Computed values

Sc3Zn4Si2 [P-62m] | MS2 | theoretical E_gap 0.00 eV
PtPd2Te6 [R-3] | HSE06 | theoretical E_gap 0.00 eV
CrIrAl2 (1 1 0) [Fm-3m], thickness t = 6.4 Å | PBEsol+DMFT | theoretical E_gap 0.00 eV
Cu4ZnAl (0 1 0) [C2/m], thickness t = 7.0 Å | HSE06 | theoretical E_gap 0.00 eV
TiV5 [Cmmm] | LDA | theoretical E_gap 0.00 eV
ScTiCu4Al2 [I41/amd] | PBEsol | theoretical E_gap 0.00 eV
Fe7Co2 (0001) [P-3m1], thickness t = 7.3 Å | HSE06 | theoretical E_gap 0.00 eV
Fe4Pt3Pd2 (0 0 1) [C2/m], thickness t = 7.7 Å | BEEF-vdW | theoretical E_gap 0.00 eV
V2W [P63/mmc] | HSE06 | theoretical E_gap 0.00 eV
ZrCl2I2 [C2/c] | LDA | theoretical E_gap 2.20 eV
CaPdMnGe2 [I-4m2], (100) surface, 6.2 Å film | MS0 | theoretical E_gap 0.00 eV
Tl2RuCl2Br4 (1 1 0) [C2/m], thickness t = 11.3 Å | HSE06 | theoretical E_gap 1.22 eV
Sn3AsTe2, (110) thin film, slab thickness of about 12 Å, indexed in the ordered cell, Sn atoms nearest the surface replaced with Pb | HSE06 | theoretical E_gap 0.00 eV
HfZrV2S8 [C2/m], two-dimensional crystal, 2-layer slab | HSE06+D3(BJ) (remark: doubtful: the cells may differ in a second way, such as a distortion that only some of them made, so their differences needn't come from the stated change) | theoretical E_gap 0.96 eV
NaCoF3 (1 0 0) [Pnma], thickness t = 11.2 Å | HSE06 (remark: not the ground state) | theoretical E_gap 4.74 eV
BaPd2P4 [I4/mmm] | HISS+SOC | theoretical E_gap 0.00 eV
Nb5Te4 (1 1 0) [I4/m], thickness t = 7.3 Å | r2SCAN+SOC | theoretical E_gap 0.00 eV
Ag2SnS2Se (1 0 0) [Cmc21], thickness t = 18.3 Å | r2SCAN | theoretical E_gap 0.90 eV
TlGeF2Br [P21/m], two-dimensional crystal, 3-layer slab | r2SCAN+rVV10 (remark: doubtful: the cell may not be fully relaxed) | theoretical E_gap 2.80 eV
ZnGa2SiAs4 [I-42m] | HSE06 | theoretical E_gap 1.61 eV
NiAu2Sn4 [C2/m] | N12 | theoretical E_gap 0.00 eV
ScZrSi (1 0 0) [P4/nmm], thickness t = 4.0 Å | WC | theoretical E_gap 0.00 eV
VHfTaC3 (1 0 0) [I4mm], thickness t = 6.3 Å | HSE06 | theoretical E_gap 0.00 eV
TiV2Ir (1 1 0) [F-43m], thickness t = 8.5 Å | PBEsol | theoretical E_gap 0.00 eV
Hf2TiSe6 [C2/m] | LDA | theoretical E_gap 0.00 eV
Zn2InAl2 (1 0 0) [I4/mmm], thickness t = 9.9 Å | BEEF-vdW | theoretical E_gap 0.00 eV
CaSnSeS [I-4m2] | HSE06 | theoretical E_gap 0.00 eV
ScPtAgZn (1 1 0) [F-43m], thickness t = 4.5 Å | r2SCAN+rVV10+SOC | theoretical E_gap 0.00 eV
Au6CuIn2 (0 0 1) [P42/mnm], thickness t = 4.0 Å | HSE06 | theoretical E_gap 0.00 eV
VCu2, (101) thin film, approximately 10 Å thick, {331} in cubic notation | r2SCAN | theoretical E_gap 0.00 eV
KTbS2 (11-20) [R-3m], thickness t = 8.0 Å | HSE06 (remark: doubtful) | theoretical E_gap 3.23 eV
Ta4CN3 (11-20) [P-6m2], thickness t = 4.4 Å | r2SCAN | theoretical E_gap 0.00 eV